| Crystal | Case | Method | Remark | Result |
|---|---|---|---|---|
| pristine Pt(111) | ordered monolayer of the thiol C12H26S (R-SH → RS* + ½ H2, R = dodecyl) | optB88-vdW on rev-vdW-DF2 geometries | this kind of calculation missed its lab check | most favourable monolayer density in terms of energy per molecule (of 3.75, 4.28 and 5) 3.75 molecules/nm² |
| SiO2(0001) (α-quartz, 9.7 geminal SiOH/nm²) | ordered monolayer of the silanetriol C4H12O3Si (O-H* + R-Si(OH)3 → O-Si(OH)2R* + H2O, R = butyl) | BEEF-vdW on rev-vdW-DF2 geometries | this kind of calculation missed its lab check; the silanes aren't cross-linked; at one density or more, includes a rearrangement of the surface | grafting density that minimizes the energy per molecule (candidates 3.25 and 4.87) 3.25 molecules/nm² |
| pristine Co(0001) | ordered monolayer of the sulfonic acid C8H18O3S (R-SO3H → RSO3* + ½ H2, R = octyl) | r²SCAN+rVV10 on rev-vdW-DF2 geometries | this kind of calculation missed its lab check | most favourable monolayer density in terms of energy per molecule (of 3.17, 3.81 and 4.76) 4.76 molecules/nm² |
| bare W(110) | ordered monolayer of the amine C6H7N (R-NH2 → RNH2*, R = phenyl) | rev-vdW-DF2 | this kind of calculation missed its lab check | most favourable monolayer density in terms of energy per molecule (of 3.54, 4.04 and 4.72) 4.04 molecules/nm² |
| bare (111) surface of Cu2O | ordered monolayer of the carboxylic acid C12H24O3 (R-COOH → RCOO* + H*, R = 11-hydroxyundecyl, H* on a surface anion) | BEEF-vdW on rev-vdW-DF2 geometries | this kind of calculation missed its lab check; a non-stoichiometric surface may be more stable; at one density or more, not every molecule is bonded to the surface; at one density or more, protons moved, so the layer isn't quite the equation's product; at one density or more, includes a rearrangement of the surface | grafting density that minimizes the energy per molecule (candidates 3.23 and 4.84) 3.23 molecules/nm² |
| pristine Cu(100) | ordered monolayer of the thiol C12H23F3S (R-SH → RS* + ½ H2, R = 12,12,12-trifluorododecyl) | optB88-vdW on rev-vdW-DF2 geometries | this kind of calculation missed its lab check; without the metal adatoms that real thiolates bind | most favourable monolayer density in terms of energy per molecule (of 3.16, 3.94 and 4.51) 3.94 molecules/nm² |
| pristine Au(111) | ordered monolayer of the phosphonic acid C8H19O3P (R-PO(OH)2 → RPO3* + H2, R = octyl) | rev-vdW-DF2 | this kind of calculation missed its lab check; without the herringbone reconstruction | most favourable monolayer density in terms of energy per molecule (of 3.43, 3.92 and 4.58) 3.92 molecules/nm² |
| bare α-Al2O3(0001) | ordered monolayer of the sulfonic acid C10H5F17O3S (R-SO3H → RSO3* + H*, R = 1H,1H,2H,2H-perfluorodecyl, H* on a surface anion) | rev-vdW-DF2 | this kind of calculation missed its lab check; at one density or more, a surface atom has sunk, which raises the work function, and another form may be as low | most favourable monolayer density in terms of energy per molecule (of 2.04, 2.56 and 3.41) 2.04 molecules/nm² |
| pristine (001) facet of monoclinic-phase HfO2 | ordered monolayer of the thiol C6H6S (R-SH → RS* + H*, R = phenyl, H* on a surface anion) | r²SCAN+rVV10 on rev-vdW-DF2 geometries | this kind of calculation missed its lab check; at one density or more, includes a rearrangement of the surface | grafting density that minimizes the energy per molecule (candidates 2.53 and 3.79) 2.53 molecules/nm² |
| pristine (-111) facet of monoclinic-phase ZrO2 | ordered monolayer of the phosphonic acid C2H7O3P (R-PO(OH)2 → RPO3H* + H*, R = ethyl, H* on a surface anion) | optB88-vdW on rev-vdW-DF2 geometries | this kind of calculation missed its lab check; at one density or more, a proton has passed between the heads, so the equation gives their average form; at one density or more, protons moved, so the layer isn't quite the equation's product | grafting density that minimizes the energy per molecule (candidates 2.25 and 4.51) 2.25 molecules/nm² |
| pristine anatase TiO2(101) | ordered monolayer of the carboxylic acid C11H5F17O2 (R-COOH → RCOO* + H*, R = 1H,1H,2H,2H-perfluorodecyl, H* on a surface anion) | optB88-vdW on rev-vdW-DF2 geometries | this kind of calculation missed its lab check | most favourable monolayer density in terms of energy per molecule (of 2.07, 2.58 and 3.45) 2.58 molecules/nm² |
| pristine (001) facet of monoclinic-phase WO3 | ordered monolayer of the thiol C10H5F17S (R-SH → RS* + H*, R = 1H,1H,2H,2H-perfluorodecyl, H* on a surface anion) | optB88-vdW on rev-vdW-DF2 geometries | this kind of calculation missed its lab check; at one density or more, protons moved, so the layer isn't quite the equation's product | grafting density that minimizes the energy per molecule (candidates 1.84 and 3.69) 3.69 molecules/nm² |
| bare TiN(100) | ordered monolayer of the amine C18H39N (R-NH2 → RNH2*, R = octadecyl) | BEEF-vdW on rev-vdW-DF2 geometries | this kind of calculation missed its lab check | most favourable monolayer density in terms of energy per molecule (of 3.2, 3.74 and 4.48) 4.48 molecules/nm² |
| pristine Ru(0001) | ordered monolayer of the phosphonic acid C11H25O3P (R-PO(OH)2 → RPO3H* + ½ H2, R = undecyl) | optB88-vdW on rev-vdW-DF2 geometries | this kind of calculation missed its lab check | most favourable monolayer density in terms of energy per molecule (of 3.17, 3.97 and 4.54) 4.54 molecules/nm² |
| pristine Ag(111) | ordered monolayer of the carboxylic acid C5H10O2 (R-COOH → RCOO* + ½ H2, R = butyl) | r²SCAN+rVV10 on rev-vdW-DF2 geometries | this kind of calculation missed its lab check | most favourable monolayer density in terms of energy per molecule (of 3.97, 4.63 and 5.56) 5.56 molecules/nm² |
| bare Ta(110) | ordered monolayer of the thiol C8H18S (R-SH → RS* + ½ H2, R = octyl) | optB88-vdW on rev-vdW-DF2 geometries | this kind of calculation missed its lab check | most favourable monolayer density in terms of energy per molecule (of 3.72, 4.35 and 5.21) 3.72 molecules/nm² |
| bare Mo(110) | ordered monolayer of the phosphonic acid C8H19O3P (R-PO(OH)2 → RPO3H* + ½ H2, R = octyl) | rev-vdW-DF2 | this kind of calculation missed its lab check | most favourable monolayer density in terms of energy per molecule (of 3.58, 4.09 and 4.77) 4.77 molecules/nm² |
| H-terminated Si(111) (one H per surface Si atom) | ordered monolayer of the alkyne C6H10 (Si-H* + R-C≡CH → Si-CH=CHR*, R = butyl) | optB88-vdW on rev-vdW-DF2 geometries | this kind of calculation missed its lab check | most favourable monolayer density in terms of energy per molecule (of 3.13, 3.91 and 5.21) 3.91 molecules/nm² |
| bare wurtzite ZnO(10-10) | ordered monolayer of the phosphonic acid C18H39O3P (R-PO(OH)2 → RPO3H* + H*, R = octadecyl, H* on a surface anion) | r²SCAN+rVV10 on rev-vdW-DF2 geometries | this kind of calculation missed its lab check; at one density or more, a proton has passed between the heads, so the equation gives their average form; at one density or more, protons moved, so the layer isn't quite the equation's product | most favourable monolayer density in terms of energy per molecule (of 2.39, 2.98 and 3.98) 2.98 molecules/nm² |